According to PBEsol, As$_{\mathrm{Si}}$ (next to 4 Ir and 1 Si) in La$_{2}$Ir$_{3}$RhSi$_{4}$ (space group No. 21) (1/12 substitution) has a substitution energy of 0.75 eV.

According to r²SCAN, Pb$_{\mathrm{Co}}$ in AuCoS$_{2}$ (space group No. 194) (1/8 substitution) has a substitution energy of 2.92 eV.

According to PET-MAD-S 1.6 (machine-learned potential), Sn substituting for Ga (4-fold site) in Sr2Rh4ZnGa3 (space group C222) (1 in 9) has a substitution energy of 0.15 eV.

According to HSE06, Cu$_{\mathrm{Hg}}$ in MgHgZn$_{2}$S$_{4}$ (space group No. 121) (1/4 substitution) has a substitution energy of 0.96 eV.

At the r2SCAN+rVV10 level, Co$_{\mathrm{Cu}}$ (6-fold site) in Cu$_{4}$GaP$_{10}$ (space group No. 160) (1/8 substitution) (remark: doubtful: it includes the strain energy of another functional's geometry) shows a substitution energy of 0.16 eV.

According to LDA, Zn$_{\mathrm{Zr}}$ in AlB2-type zirconium boride (space group No. 191) (1/8 substitution) has a substitution energy of 5.09 eV.

At the r2SCAN-L level, Sn$_{\mathrm{Ga}}$ (site 1 of 3) in Ga$_{3}$Al$_{5}$N$_{7}$As (space group No. 8) (1/6 substitution) (remark: doubtful: it includes the strain energy of another functional's geometry) shows a substitution energy of 2.43 eV.

According to r2SCAN+SOC, Hg$_{\mathrm{Ag}}$ in Mg$_{4}$PdAg$_{2}$ (space group No. 166) (1/8 substitution) has a substitution energy of -0.46 eV.

At the HSE06 level, Zn$_{\mathrm{Ga}}$ (site 1 of 2) in Sc$_{3}$GaO$_{6}$ (space group No. 148) (1/4 substitution) (remark: doubtful: it includes the strain energy of another functional's geometry) shows a substitution energy of 3.93 eV.

At the HSE06 level, Lu$_{\mathrm{In}}$ (site 1 of 2) in bixbyite indium sesquioxide (space group No. 206) (1/16 substitution) (remark: doubtful: it includes the strain energy of another functional's geometry) shows a substitution energy of -4.83 eV.

At the HSE06 level, Bi substituting for Te in Pb6S5Te (space group P2/m) (1 in 4) (remark: doubtful: it includes the strain energy of another functional's geometry) shows a substitution energy of 1.88 eV.

According to WC, Si$_{\mathrm{P}}$ (next to 4 In) in InGaP$_{2}$ (space group No. 115) (1/12 substitution) (remark: doubtful: it includes the strain energy of another functional's geometry) has a substitution energy of 1.50 eV.

At the r2SCAN+rVV10 level, As$_{\mathrm{Al}}$ in manganese aluminum (space group No. 221) (1/16 substitution) shows a substitution energy of 1.23 eV.

At the r²SCAN level, As$_{\mathrm{Si}}$ in B2 iron monosilicide (1/16 substitution) shows a substitution energy of 2.53 eV.

At the HSE06 level, Ga$_{\mathrm{Sn}}$ in SnGe$_{5}$ (space group No. 11) (1/8 substitution) (remark: doubtful: it includes the strain energy of another functional's geometry) shows a substitution energy of -0.01 eV.

At the PBEsol level, Zn substituting for Al (next to 8 Al and 4 Nb) in Ti2NbAl5 (space group I4/mmm) (1 in 25) shows a substitution energy of 0.09 eV.